Computed values

Nb2ScO6 (001) surface (P2_1/c), thickness t = 11.3 Å / MS-B86bl (remark: doubtful: it includes the strain energy of another functional's geometry) / specific surface energy: 0.6 J/m^2
V5Ge (Cmmm), (100) surface, 4.1 Å film / PET-OMAD-S (machine-learned potential) / specific surface energy: 2.3 J/m^2
Sn2Cu4Sr (101) surface (I4/mcm), thickness t = 14.0 Å / PET-OMAD-S (machine-learned potential) / specific surface energy: 1.0 J/m^2
PtRh2V (100) surface (Ama2), thickness t = 4.3 Å / DFT (PBEsol) / specific surface energy: 2.4 J/m^2
Ba4AuAg2 (C2/m), (010) surface, 12.0 Å film / PET-OMAD-S (machine-learned potential) / specific surface energy: 0.4 J/m^2
Hg2CdSTe2 (100) surface (Imm2), thickness t = 11.2 Å / Stillinger-Weber (force field) / specific surface energy: 0.5 J/m^2
Hf4ZrC2N3 (C2/m), (100) surface, 9.3 Å film / DFT (PBEsol) / specific surface energy: 3.1 J/m^2
Rh2CoAl (P3m1), (11-20) surface, 5.4 Å film / DFT (PBEsol) / specific surface energy: 2.4 J/m^2
AlZn2Y2 (100) surface (P4/mbm), thickness t = 10.4 Å / WC (remark: doubtful: it includes the strain energy of another functional's geometry) / specific surface energy: 1.5 J/m^2
Mg2SSe (I-42d), (110) surface, 10.2 Å film / PBEsol+D3 (remark: doubtful: it includes the strain energy of another functional's geometry) / specific surface energy: 0.8 J/m^2
trirutile zinc tantalate (001) surface, thickness t = 13.7 Å / hybrid DFT (HSE06) / specific surface energy: 2.0 J/m^2
Sn2CaS3 (110) surface (I4/mmm), thickness t = 8.6 Å / r2SCAN+SOC (remark: doubtful: the reference from which the result counts may be unsound) / specific surface energy: 0.3 J/m^2